DFT results

HSE06 ΔSCF on r2SCAN+rVV10 geometries gives a surface Zr atom (bonded to 6 O, and to N of the adsorbate; 1.5 Å below the adsorbate-free surface's top heavy atom; one of 2 alike) beside the adsorbed product of the step O-H* + Zr(NEtMe)4 → O-Zr(NEtMe)3* + HNEtMe on surface-hydroxylated m-ZrO₂(1̄11) (4.5 OH_br/nm²) (coverage 0.75 per nm²) (remark: its lab check passed, but had no case like this; the product may have lower forms; less sure for a transition metal in a compound) a ΔE_B(Zr 3d5/2) relative to the substrate line of -0.01 eV.